gaseous CH3CH2CH2CH2P(O)OH
functional: ωB97M-V//ωB97X-D3(BJ)
remark: not checked against measurements
electron affinity (adiabatic): 1.91 eV

gaseous OEt, name: ethoxyl radical
functional: B2GP-PLYP-D3(BJ)//ωB97X-D3(BJ)
remark: a structure keeps a stray imaginary mode
electron affinity (adiabatic): 1.61 eV

gaseous NbF, name: niobium monofluoride
functional: CCSD(T)//ωB97X-D3(BJ)
remark: not checked against measurements; a ground state's spin is unsure
electron affinity (adiabatic): 1.05 eV
anion vertical electron detachment energy (VEDE): 1.07 eV

gaseous Ti(iPr)Cl2, name: dichloro(isopropyl)titanium
functional: ωB97M-V//ωB97X-D3(BJ)
remark: not checked against measurements
adiabatic electron affinity (AEA) for forming the rearranged anion: 1.51 eV

gaseous AsH(NHMe), name: hydrido(methylamido)arsenic
functional: ωB97M-V//ωB97X-D3(BJ)
remark: not checked against measurements
electron affinity (adiabatic): 0.85 eV

gaseous Ti(OMe)3, name: trimethoxotitanium
functional: PBE0-D3(BJ)//ωB97X-D3(BJ)
remark: not checked against measurements; more diffuse functions might bind the anion more
electron affinity (adiabatic): -0.09 eV
anion vertical electron detachment energy (VEDE): 0.00 eV

gaseous CF3C≡CH, name: 3,3,3-trifluoropropyne
functional: B2GP-PLYP-D3(BJ)//ωB97X-D3(BJ)
remark: the ion is at best metastable
electron affinity (adiabatic): -0.17 eV

gaseous GaCl2(py), name: dichloro(pyridine)gallium
functional: ωB97M-V//ωB97X-D3(BJ)
remark: not checked against measurements
electron affinity (adiabatic, anion in loosely held pieces): 2.46 eV

gaseous Ir(EtCp)(C2H4)2, name: (ethylcyclopentadienyl)bis(ethylene)iridium
functional: ωB97M-V//ωB97X-D3(BJ)
remark: not checked against measurements; the ion is at best metastable
electron affinity (adiabatic): -0.60 eV
anion vertical electron detachment energy (VEDE): 0.41 eV

gaseous MoO(Me-amd), name: (N,N'-dimethylacetamidinato)oxomolybdenum
functional: r2SCAN-D4//ωB97X-D3(BJ)
remark: not checked against measurements; a ground state's spin is unsure
electron affinity (adiabatic): 0.25 eV
anion vertical electron detachment energy (VEDE): 0.28 eV

gaseous MoCl2(NCMe), name: (acetonitrile)dichloromolybdenum
functional: r2SCAN-D4//ωB97X-D3(BJ)
remark: not checked against measurements; a ground state's spin is unsure
electron affinity (adiabatic): 1.61 eV
anion vertical electron detachment energy (VEDE): 2.26 eV

gaseous MoF(OH), name: fluoro(hydroxo)molybdenum
functional: B2GP-PLYP-D3(BJ)//ωB97X-D3(BJ)
remark: not checked against measurements; a ground state's spin is unsure
electron affinity (adiabatic): 0.93 eV
anion vertical electron detachment energy (VEDE): 1.53 eV

gaseous Ta(OMe)5, name: pentamethoxotantalum
functional: r2SCAN-D4//ωB97X-D3(BJ)
remark: not checked against measurements; the ion is at best metastable
electron affinity (adiabatic): -0.38 eV
anion vertical electron detachment energy (VEDE): 0.40 eV

gaseous Co(NO), name: nitrosylcobalt
functional: r2SCAN-D4//ωB97X-D3(BJ)
remark: not checked against measurements; a ground state's spin is unsure; lacks the spin-orbit correction
electron affinity (adiabatic): 1.31 eV

gaseous CoCl(NH3), name: amminechlorocobalt
functional: ωB97M-V//ωB97X-D3(BJ)
remark: not checked against measurements; a ground state's spin is unsure
electron affinity (adiabatic): 0.22 eV

gaseous InMe, name: methylindium
functional: ωB97M-V//ωB97X-D3(BJ)
remark: not checked against measurements; more diffuse functions might bind the anion more
electron affinity (adiabatic): 0.10 eV
anion vertical electron detachment energy (VEDE): 0.09 eV